Computed values

Pt (single atom) / free-standing pristine 1L 1T-PtSe2 / r²SCAN+rVV10 (remark: not checked against measurements) / barrier to pass through the sheet from where it lands 1.65 eV
single Pb atom on unsupported 1H-phase WS2 monolayer with one W atom removed / RPBE on r²SCAN+rVV10 geometries (remark: not checked against measurements; leaving the opening costs more) / barrier to pass through the sheet from where it lands 1.83 eV
one copper atom on free-standing monolayer 1H-WS2 with oxygen in place of one sulfur of the upper face / r²SCAN+rVV10 (remark: not checked against measurements) / barrier to pass through the sheet from where it lands (from above) 4.63 eV / barrier to pass through the sheet from where it lands (from below) 4.74 eV
one Cu atom on free-standing monolayer h-BN with a single B vacancy, at 2% biaxial tension / rev-vdW-DF2 on r²SCAN+rVV10 geometries (remark: not checked against measurements; leaving the opening costs more) / barrier to pass through the sheet from where it lands 0.65 eV
single Ag atom on freestanding 1T-SnS2 monolayer with two S vacancies at nearest sites on opposite faces / r²SCAN+rVV10 (remark: not checked against measurements) / barrier to pass through the sheet from where it lands 0.67 eV / barrier to pass through the sheet from its deepest site 0.75 eV
one V atom on free-standing pristine monolayer InSe / rev-vdW-DF2 on r²SCAN+rVV10 geometries (remark: not checked against measurements; a trap on the path costs more to leave; the highest hop lies on one face, not in the crossing) / barrier to pass through the sheet from where it lands 0.20 eV
one Ta atom on suspended single-layer 1H-MoS2 with two adjacent S2 double vacancies, each an empty column / rev-vdW-DF2 on r²SCAN+rVV10 geometries (remark: not checked against measurements; leaving the opening costs more) / barrier to pass through the sheet from where it lands 1.80 eV
one Cu atom on free-standing single-layer trigonal-prismatic (1H) MoS2 with one top-face S vacancy, at 6% biaxial tensile strain / r²SCAN+rVV10 (remark: not checked against measurements; from below, a trap on the path costs more to leave) / barrier to pass through the sheet from where it lands (from above) 1.12 eV / barrier to pass through the sheet from where it lands (from below) 0.43 eV
isolated W atom on substrate-free 1H-MoS2 single layer with a same-side S vacancy pair on nearest-neighbour sites of the upper face / rev-vdW-DF2 on r²SCAN+rVV10 geometries (remark: not checked against measurements; from below, a trap on the path costs more to leave; assumes that the spin changes freely; leaving the opening costs more; this method shows no barrier at that structure) / barrier to pass through the sheet from where it lands (from below) -0.01 eV
one Mn atom on free-standing pristine monolayer 1H-WS2 / HSE06+rVV10 on r²SCAN+rVV10 geometries (remark: not checked against measurements; assumes that the spin changes freely) / barrier to pass through the sheet from where it lands 3.36 eV
one tantalum atom on free-standing monolayer 1H-TaS2 with oxygen in place of one sulfur of the upper face / RPBE on rev-vdW-DF2 geometries (remark: not checked against measurements) / barrier to pass through the sheet from where it lands (from above) 2.41 eV / barrier to pass through the sheet from where it lands (from below) 2.71 eV
Au (single atom) / free-standing pristine 1L 1H-MoS2 / RPBE on r²SCAN+rVV10 geometries (remark: not checked against measurements) / barrier to pass through the sheet from where it lands 6.89 eV
single Sb atom on freestanding 1H-MoTe2 monolayer with an Te divacancy formed by removing the top and bottom Te atoms of one column / HSE06+rVV10 on r²SCAN+rVV10 geometries (remark: not checked against measurements; leaving the opening costs more; this method shows no barrier at that structure) / barrier to pass through the sheet from where it lands -0.03 eV
one Hf atom on a free-standing octahedral (1T) PtS2 monolayer missing one S atom from its upper face / r²SCAN+rVV10 (remark: not checked against measurements; a trap on the path costs more to leave; from below, a trap on the path costs more to leave; assumes that the spin changes freely) / barrier to pass through the sheet from where it lands (from above) 2.88 eV / barrier to pass through the sheet from where it lands (from below) 0.21 eV
single Fe atom on freestanding 1T-PtS2 monolayer with two S vacancies at nearest sites on opposite faces / RPBE on r²SCAN+rVV10 geometries (remark: not checked against measurements; the empty opening is metastable; leaving the opening costs more) / barrier to pass through the sheet from where it lands 0.69 eV
single In atom on freestanding 1T-SnS2 monolayer with two S vacancies at nearest sites on opposite faces / rev-vdW-DF2 on r²SCAN+rVV10 geometries (remark: not checked against measurements) / barrier to pass through the sheet from where it lands 1.87 eV / barrier to pass through the sheet from its deepest site 1.82 eV